Crystal, Symmetry, Case, Functional, Remark, Result, experiment
CdAlGaS4, I-4, -3% biaxial strain in the (110) plane, mBJ, -, hole eff. mass (directional harmonic avg.) 0.663 m_0, -
cadmoselite (cadmium selenide), -, ε_biax = -1.2% in the (0001) plane, PBE+D3(BJ), -, hole eff. mass (directional harmonic avg.) 0.188 m_0; total energy per atom referenced to zero strain 2.197 meV atom⁻¹; ⟨σ∥⟩ (tension positive) -0.965 GPa, unstrained CdSe (P63mc): hole mass 0.6 m_e
Br1 Cs2 I1, P4/mmm, -, LDA, doubtful, hole eff. mass (directional harmonic avg.) 1.260 m_0, -
C2 Hf1 Si1, R3m, -, TPSS, doubtful, hole eff. mass (directional harmonic avg.) 1.136 m_0, -